Pb4Zn2Se5Te (P-3m1); PBEsol; elastic constant C33: 91.33 GPa; elastic constant C44: 32.50 GPa; Poisson's ratio (Hill average): 0.331; longitudinal speed of sound in a polycrystal: 3.315 km/s; transverse speed of sound in a polycrystal: 1.667 km/s; elastic Debye temperature: 189.0 K
PdCu (Pmmn); MS1 (remark: doubtful: the average over energy may be far from the value at the Fermi level itself, and can even change the other way); density of states within about 0.2 eV of the Fermi level: 0.654 states/eV per atom